First-principles data

DFT (PBE) run on ordered TiSTe0.25Se0.75, ultrathin sheet (remark: doubtful: it includes the strain energy of another functional's geometry) finished: mixing enthalpy ΔH_mix with respect to TiSSe and TiSTe in the same 2D structure = -0.175 meV atom⁻¹
DFT (PBE) run on wurtzite ZnS in P63mc, (11-20) surface, 5.8 Å film finished: E_vac − E_CBM = 3.53 eV; vs measured: ZnS (cubic, F-43m): electron affinity 3.9 eV (298 K)
r2SCAN meta-GGA run on Nb1 S2 Se2 W1 in #156, substitutional N on the Se site (next to 3 Nb), substituted fraction x = 1/8 finished: density of electronic states g(E) within roughly 0.4 eV on either side of the Fermi level = 0.352 states/eV per atom
DFT (PBE) run on Ni-Au-Sn compound NiAuSn2 in #164, (11-20) surface, 6.3 Å thick film finished: work function Φ = 4.27 eV
DFT (PBEsol) run on InSe (indium selenide) in #58 finished: unit-cell parameter a = 4.464 Å, length of lattice vector b = 11.07 Å, lattice parameter c = 4.126 Å
r2SCAN meta-GGA run on Pd4ZrSi in P-6 finished: ρ = 9.664 g/cc, ⟨dNN⟩ = 2.594 Å, unit-cell parameter a = 7.272 Å, lattice parameter c = 6.135 Å, mean separation ⟨d⟩ between zirconium and its 9 closest neighbors = 2.771 Å
PBE+D3(BJ) run on SbNbTe4 in Pmn21 finished: density of electronic states g(E) within roughly 0.4 eV on either side of the Fermi level = 0.540 states/eV per atom
SevenNet-l3i5 (machine-learned potential) run on Sb1 Te2 Tl1 (11-20) surface in #166, 11.2 Å thick film finished: surface formation energy = 0.26 J/m^2
DFT-LDA run on NiZnS4 in P21/c, (010) surface, 5.7 Å film finished: surface formation energy = 0.58 J/m^2
optB88-vdW run on InScO3 in C2/m, (001) surface, 13.1 Å film finished: valence band maximum below the vacuum level = 6.83 eV
DFT (PBEsol) run on GdLaO3 (gadolinium lanthanum oxide) in #156, (11-20) surface, 5.7 Å thick film finished: largest atomic spin magnetic moment = 6.773 μ_B
r2SCAN meta-GGA run on WGeSi, (010) film, about 8 Å thick ({001} on the underlying tetragonal axes), with Ta for the outermost Ge finished: work function Φ = 3.50 eV